Calculated properties

Q: What does DFT-r2SCAN give for a Si vacancy (VSi) in α-quartz SiO2 (P3_221) (in the q = -4 charge state)?
A: The Bader charge of one O atom 4.8 Å from the defect center (lower value of the 2 types at that distance) is -1.62 e, the q_Bader(O) for one atom 4.8 Å from the defect center (higher of 2 distinct values at this distance) is -1.56 e, the Bader charge on a single Si atom at 5.2 Å from the defect centre is 3.21 e, the Bader charge on a single O atom at 5.7 Å from the defect centre is -1.61 e, the Bader charge on a single O atom at 5.9 Å from the defect centre is -1.60 e and the Bader charge on a single Si atom at 6.0 Å from the defect centre is 3.18 e.